{"formula": "O-covered Mo(110) (0.50 ML, threefold sites, 2×1)", "case": "surface Mo atom (bonded to O, H and 10 Mo; 1.2 Å below the adsorbate-free surface's top heavy atom; one of 2 alike) beside reacted SiH2(NEt2)2 (split into C8H21N2Si (on O) and H (on Mo)), coverage 0.55 per nm²", "xc": "r2SCAN on r2SCAN+rVV10 geometries", "remark": "other products may be lower", "initial-state Bader charge of Mo (no core hole) [e]": 0.47, "final-state Bader charge of Mo, including the core-hole charge [e]": 0.02}